## Nb₅P₆ (space group P6₃/mcm), (0001) plane strained biaxially by +0.75%
PBEsol results
out-of-plane strain normal to (0001): -0.568 %

## PdCo (space group R3̄m), (0001) plane strained biaxially by -2.25%
PBEsol results
remark: not the ground state
out-of-plane strain normal to (0001): 1.734 %

## SnHf₅N₈ (space group R3̄m), (0001) plane strained biaxially by -3%
PBE results
out-of-plane strain normal to (0001): 2.464 %

## W2S3Se (space group P3m1), +1% biaxial strain in the (0001) plane
PBE+D3(BJ) results
out-of-plane strain normal to (0001): -0.331 %

## Ge₂SiN₄ (space group R3m), (0001) plane strained biaxially by -0.75%
PBE results
out-of-plane strain normal to (0001): 0.201 %

## WZ indium(III) arsenide, (0001) plane strained biaxially by -1.5%
PBE results
out-of-plane strain normal to (0001): 0.794 %

## TaMoCo₆ (space group P6̄m2), (0001) plane strained biaxially by -1.5%
PBEsol results
out-of-plane strain normal to (0001): 0.934 %

## Zn₂SSe (space group P3m1), (0001) plane strained biaxially by +0.5%
PBE results
out-of-plane strain normal to (0001): -0.281 %

## MgAg (space group R3̄m), (0001) plane strained biaxially by -1.5%
LDA results
out-of-plane strain normal to (0001): 0.826 %

## Sb₂SeTe₂ (space group R3m), (0001) plane strained biaxially by +1.6%
PBE+D3(BJ) results
out-of-plane strain normal to (0001): -1.746 %

## CrTaS₂Se₂ (space group P3m1), (0001) plane strained biaxially by -1.5%
rev-vdW-DF2 results
out-of-plane strain normal to (0001): 0.611 %

## O3-NaScO₂ (space group R3̄m), (0001) plane strained biaxially by +1.5%
PBEsol results
out-of-plane strain normal to (0001): -0.692 %

## GaAlAs₂ (space group P3m1), (0001) plane strained biaxially by +1%
PBEsol results
out-of-plane strain normal to (0001): -0.447 %

## BaCaSb₄O₁₂ (space group P3̄1m), (0001) plane strained biaxially by +1.6%
PBEsol results
out-of-plane strain normal to (0001): -1.597 %

## 1T-hafnium disulphide (space group P3̄m1), (0001) plane strained biaxially by -0.5%
PBE+D3(BJ) results
out-of-plane strain normal to (0001): 0.193 %

## MgZnO₂ (space group R3̄m), (0001) plane strained biaxially by -2.4%
PBEsol results
out-of-plane strain normal to (0001): 1.508 %